N-terminated (10-11) surface of epsilon-phase TaN containing one In-on-Ta point defect at a depth of 3.7 Å; rev-vdW-DF2 (remark: metastable, as a structure with a displaced host atom lies lower); height of In above the clean surface's top atoms: -3.64 Å; displacement of In from the lattice site: 0.08 Å; distance from In to the nearest N: 2.23 Å; distance from In to the nearest Ta: 2.96 Å; Bader charge of In: 1.42 e; largest displacement of a host atom: 0.25 Å